borosilicate glass with four B to 15 Si (modelled as Si30B8O72), reaction B-O + HF → B-F + H-O of one molecule with one B-O bond, at one 1.38 Å bond picked for a low product, with the attacked B bonded to 3 O, and the leaving O to 2 B at an angle of 130° to the bond
functional: r2SCAN+rVV10
remark: this method missed its lab check on reaction energies; the glass is a bond-switching model
E(product) − E(empty glass) − E(free molecule): -1.04 eV

a-In-Zn-O (In:Zn = 1:1) containing an O_i defect, peroxide site, bond lengths at q = 0: O(1)–Zn 1.96 Å, O(1)–In 2.13 Å, O(2)–Zn 1.92 Å, O(2)–In 2.35 Å
functional: HISS
remark: a learned potential made the glass; not checked against measurements, and a related check on crystals missed; a single hole may be bound too weakly; one site in one model; a lower form of another sort isn't counted
effective Hubbard correlation energy U of the defect: -0.48 eV

InGaZnO4 (amorphous, quench rate = 270 K/ps), O atom (neighbours Ga at 1.91 Å (which has 4 O), Zn at 1.97 Å (4 O), Zn at 2.05 Å (5 O), In at 2.63 Å (6 O); 1.75 Å from the defect) at an O vacancy (charge +2; the missing O was bonded to 1 In, 1 Ga and 1 Zn; nearest metals Ga at 1.7 Å, Zn at 2.4 Å, In at 2.9 Å, Zn at 3.1 Å and In at 3.6 Å), 1 eV broadening, energies calibrated against the measured ZnO peak
functional: r2SCAN with half a core hole
remark: not checked against measurements; a learned potential made the glass; the structure isn't a minimum in HSE06
peak absorption cross section at the oxygen K edge (1st peak out of 2): 1.05 Mb
σ_abs at O K-edge peak 2 of 2: 0.63 Mb

Nb-doped 2H-MoSe2 (P63/mmc) with 2% of Mo sites substituted (3.2×10²⁰ cm⁻³), neutral dopants periodically arranged in the layered bulk, cell fixed to the undoped r2SCAN+rVV10 one, spin-orbit interaction omitted
functional: TASK on r2SCAN+rVV10 geometries
remark: the same calculation in HSE06 missed its lab check
Drude effective mass for an equal density of holes in the rigid bands of the undoped host: 0.909 m_e
unscreened plasma frequency ħω_p (rigid-band model of the undoped host, same hole density): 0.700 eV

LaSi2 (I41/amd), 0.2 at.% excess La
functional: RPBE + transition-state theory with r2SCAN vibrations
remark: the same calculation in r2SCAN missed its lab check on diffusion in compounds; leaves out a mechanism that could be faster; a lower path may exist
E_a of Si net-transport diffusivity (not tracer) at 300 °C, ∥ c: 0.47 eV
log10 of the mass-transport (non-tracer) diffusion coefficient of Si along the c axis in cm²/s at 100 °C: -10.2
log10 of the mass-transport (non-tracer) diffusion coefficient of Si along the c axis in cm²/s at 300 °C: -8.0
log10 of the mass-transport (non-tracer) diffusion coefficient of Si along the c axis in cm²/s at 400 °C: -7.4

gas-phase reaction RuF6 + SiH4 → RuHF5 + SiH3F
functional: CCSD(T)//PBE0-D3(BJ)
remark: not checked against measurements; a species has a lower, rearranged form
enthalpy of reaction at 298 K: -181.8 kJ/mol

Ti in place of one N atom 0.8 Å below the N-terminated ε-TaN(10-11) surface, titanium relaxes away from the ideal site
functional: rev-vdW-DF2
remark: this method missed its lab check on pure metals; reference state: metastable, as a structure with a displaced host atom lies over 1 eV lower
E_seg (vs. equivalent site 4.8 Å deep, negative when this site is preferred): -6.39 eV

V_O near the a-SiO2/a-InGaZnO4 interface, site with 1 In, 1 Si and 1 Zn neighbors in amorphous SiO2, 0.3 Å away from interface 1
functional: HISS
remark: one site in one model; shallow levels aren't counted; a nearby site is lower; a lower state of another sort isn't counted
lowest-formation-energy charge state with the Fermi level at the valence band edge of amorphous InGaZnO4: 2 e
stable defect charge for the Fermi level at the bottom of the conduction band of amorphous InGaZnO4: 0.00 e

β-Si3N4, gold at the silicon position, most stable configuration of each charge state
functional: r2SCAN
remark: the spin is unsure; not checked against measurements
lowest diagonal component of the elastic dipole tensor in its principal axes, for charge state -1 and a Fermi level at the valence band edge (positive if it swells the crystal): 7.8 eV
middle eigenvalue of the elastic dipole tensor, charge state -1, E_F at the valence band maximum (positive for lattice expansion): 19.2 eV
maximum eigenvalue of the elastic dipole tensor P_ij for q = -1 and E_F = E_VBM (positive = expansive): 26.5 eV

amorphous indium gallium zinc oxide with an atomic ratio of In:Ga:Zn = 1:2:1, O atom (bonded to 2 In and 2 Zn; 3.06 Å from the defect) at an O vacancy holding one H (charge -1; as H on metal; the missing O was bonded to 1 In, 2 Ga and 1 Zn; nearest metals Zn at 1.8 Å, In at 2.2 Å, Ga at 2.4 Å, Ga at 3.1 Å and Zn at 3.4 Å)
functional: HSE06 on r2SCAN geometries
remark: such values missed their lab check; a learned potential made the glass; it may ionize in a larger cell; metals trap two of the electrons, and in HSE06 such forms are almost never as stable as charge +1
oxygen-17 quadrupolar coupling C_Q: -1.60 MHz

clean AlN(10-10) surface, surface N atom (bonded to 3 Al, and to Mo of the adsorbate; 0.1 Å above the adsorbate-free surface's top heavy atom) beside reacted MoO2Cl2 (split into ClMoO2 (on Al and N) and Cl (on Al)), adsorbed at an areal density of 1.08/nm²
functional: HSE06 ΔSCF on r2SCAN+rVV10 geometries
remark: its lab check passed, but had no case like this; other products may be lower
N 1s XPS binding energy referred to the vacuum level of the surface before adsorption and calibrated to a single measured peak: 401.15 eV
XPS chemical shift of N 1s from the substrate component: 0.03 eV

wurtzite GaN (No. 186), copper at the gallium position, charge 0, spin 1, about Cs symmetry, nucleus: Cu with 4 N at 1.96 to 1.99 Å, part of the defect and with the most spin
functional: PBEsol on HSE06 geometries
remark: not checked against measurements
C_Q(⁶³Cu): -58.3 MHz

wurtzite AlN containing 16.7 at.% indium relative to total cations, (0001) film, biaxial strain ε = -3%, one quasi-random cation arrangement in an Al40In8N48 cell
functional: PBEsol
remark: not checked against measurements
unit-cell edge length a: 3.083 Å
unit-cell parameter c: 5.202 Å

the aqueous conversion of [Co(C2H4O7P2)(H2O)3]⁻ (octahedral, quintet, ligand bound by 1 alcohol O and 2 phosphoryl O, protonated at phosphoryl O) to [Co(C2H4O7P2)(H2O)4]⁻ (octahedral, singlet, ligand bound by 2 phosphoryl O, protonated at alcohol O), balanced by liquid water; ligand, in any protonation state: 1-hydroxyethane-1,1-diphosphonate
functional: ωB97M-V/SMD//B3LYP-D4 with no outer waters
remark: not checked against measurements; a ligand is largely a radical, so the oxidation state is only formal
standard free energy change ΔG° at 25 °C: 39.5 kJ/mol

gaseous Ru(CO)4(NCMe)⁺, doublet, cation of: (acetonitrile)tetracarbonylruthenium
functional: ωB97X-D3(BJ)
length of the shortest bond between central Ru and ligand C: 1.927 Å
center-to-ligand d_max(Ru–C): 1.991 Å
Ru–N interatomic distance: 2.092 Å
smallest C–Ru–C bond angle: 90 degrees
max. bond angle C-Ru-C: 169 degrees
min ∠C-Ru-N: 89 degrees

imidazole adsorbed on bare Ru(0001), coverage 0.99 × 10¹⁴ cm⁻², molecular state
functional: rev-vdW-DF2
shortest bond length between an C atom of the adsorbate and an Ru atom of the surface: 2.17 Å

BN (No. 216), gallium on a boron site at a coherent twin boundary (CTB) on (111), rotation-type twin, total supercell charge 0
functional: r2SCAN
remark: not checked against measurements
E_seg at the site nearest the fault plane, negative for binding: -0.153 eV
ΔE_seg (most favorable site near the fault, negative = segregation favored): -0.156 eV
change in fault energy per 1% of sites, estimated for a dilute random solid solution: -4.5 mJ/m²

Zr2Ag (No. 139), DFT-r2SCAN optimised crystal structure
functional: LAK + Boltzmann transport with a constant relaxation time
remark: the same calculation in r2SCAN missed its lab check on Hall coefficients for a constant mean free path; the mean Hall coefficient's sign depends on the scattering that is assumed
ordinary R_H at 295 K (H ∥ a, low-field limit, negative if electron-like): 5.80 ×10⁻¹⁰ m³/C
295 K low-field ordinary Hall coefficient (B along c, electrons negative, holes positive): 1.62 ×10⁻¹⁰ m³/C
direction-averaged ordinary low-field Hall coefficient R_H at 295 K (negative for electrons): 4.41 ×10⁻¹⁰ m³/C

H2O2 at the OH-terminated 4H-SiC(0001) surface, one OH per topmost Si, coverage 1.02 × 10¹⁴ cm⁻², molecular state
functional: r2SCAN+rVV10
remark: an idealized termination
d_min(H···O) for O-H···O hydrogen bonds donated by the surface: 1.61 Å
largest Δd(O-H) on adsorption: 0.014 Å
largest change in O-O bond length on adsorption: 0.000 Å

the gas-phase dissociative ionization e⁻ + Hnacnac → CH3NC(CH3)CHC(CH3)NH + CH3⁺ + 2 e⁻, parent molecule: N,N'-dimethyl-2,4-pentanediimine (enamine)
functional: r2SCAN-D4//ωB97X-D3(BJ)
thermodynamic energy threshold E_thr at 0 K: 13.02 eV

bare wurtzite ZnO(10-10), etch step HBr(g) → Br (on 1 Zn) + H (on 1 O) (HBr splitting its H-Br bond, starting over Zn and O), 1.34 nm² cell
functional: r2SCAN+rVV10
remark: not checked against measurements; no saddle was found
activation energy relative to the start of the reaction path: 0.00 eV

gaseous AsCl2(SMe)⁻, doublet, anion of: dichloro(methanethiolato)arsine
functional: ωB97X-D3(BJ)
zero-point vibrational energy: 1.122 eV
minimum harmonic frequency ω_min: 28 cm-1
highest harmonic frequency ω_max: 3186 cm-1

gas-phase reaction BCl2(NEtMe) → BHCl2 + MeN=CHMe
functional: ωB97M-V//PBE0-D3(BJ)
remark: not checked against measurements
one-step activation enthalpy at 298 K: 241.9 kJ/mol
G_TS − G_reactants at 298 K and 1 bar, single step: 244 kJ/mol
G_TS − G_reactants at 500 K and 1 bar, single step: 244 kJ/mol
G_TS − G_reactants at 700 K and 1 bar, single step: 245 kJ/mol

bare W(110), reaction SiH2(NEt2)2 → SiH(NEt2)2* + H* (SiH2(NEt2)2 = bis(diethylamino)silane) at a full inhibitor layer of butanethiol (bound by BuSH → C4H9* + S* + ½ H2; 2.7 per nm²), less one molecule per cell,, 1.48 nm² cell
functional: optB88-vdW//r2SCAN+rVV10
remark: not checked against measurements; an unconfirmed saddle
apparent barrier (transition state vs. separated reactants): -2.81 eV
shift of the transition-state energy by the inhibitor, inhibited less uninhibited surface, each at its best site: 0.49 eV